DFT results

Crystal  System  Functional  Remark  Core-level C 1s binding-energy shift (relative to C bonded to H, 2 C and Ru in gaseous RuCp2) [eV]
bare m-HfO2(001) surface  C atom (bonded to H, 2 C and Ru; one of 8 alike) of intact adsorbed RuCp2, θ = 0.95 nm⁻²  PBEsol ΔSCF on r2SCAN+rVV10 geometries  not checked against measurements; the surface is metastable, as it has a lower form; a bond of the surface opens  0.53